DFT results

aqueous hydrolysis of the Si-N bond of Si(NHSiH3)2F-NHSiH3 (Si3N4 cluster model) assisted by ethylenediamine (EDA), 3 extra explicit H2O, [etchant] = 1 M, second alternative to the lowest path found, associative; ωB97M-V/SMD//B3LYP-D4 (remark: this method missed its lab check; ωB97M-V's Si-N barriers are far below those from measured etch rates); Gibbs energy of activation at 25 °C taken as the largest increase from the reactants or any preceding minimum 46.0 kJ mol⁻¹
Rh in Fm-3m, substitutional Zr on the Rh site at the (111) intrinsic stacking fault; DFT (r2SCAN) (remark: this method missed its lab check); Δγ per 1% of sites (dilute random solution estimate) -19.5 mJ/m²
reaction Ru(C6H6)(chd)* + O* → Ru(C6H6)* + cyclo[CH(O)CH2CH2CHCHCH]* on Ru(0001) precovered with 7.5 O per nm², 1.59 nm² cell, chd: 1,3-cyclohexadiene; rev-vdW-DF2 (remark: this method missed its lab check on clean surfaces' barriers; only an estimate, as no saddle converged); ETS − EIS, with the reactants adsorbed separately as the initial state 4.61 eV
gaseous SiMe3(nBu); PBE0-D3(BJ); shortest Si-C distance, centre to ligand 1.876 Å; maximum centre–ligand Si–C bond distance 1.882 Å; intrinsic atomic orbital charge on the central Si 1.19 e; QTAIM atomic charge q(Si) at the central atom 2.84 e